When RhSbS (P213) is calculated with r²SCAN, the electron band mass is 2.26 mₑ.
We ran r²SCAN on Co2PtPdCuSi (Pmm2) (1 + 1 superlattice) and found that its net magnetization is 0.53 Bohr magnetons per atom.
When cubic Y₂AuMg (Fm3̄m) is calculated with GGA-PBEsol, the formation energy from the elements is -0.42 eV atom⁻¹.
When monoclinic TiNi₂Pt₂ (P2/m) (1/1 superlattice) is calculated with r2SCAN+rVV10, the net magnetization is 0.30 Bohr magnetons per atom.
We ran GGA-PBEsol on rhombohedral ScZrP₂ (R3̄m) and found that its formation energy from the elements is -1.54 eV atom⁻¹.
When monoclinic Ce₂CuAgO₂S₂ (P2₁/m) (2/2 superlattice) is calculated with MACE-MPA-0 (machine-learned potential), the atomic volume is 17.2 Å3/atom.
We ran GGA-PBEsol on tetragonal RhAuCd₂In₂ (P4/mmm) (4/4 superlattice) and found that its atomic volume is 21.7 Å3/atom.
We ran HSE on orthorhombic MgIrRuCoC (Pmmm) (1/1 superlattice) and found that its theoretical E_gap is 0.00 eV.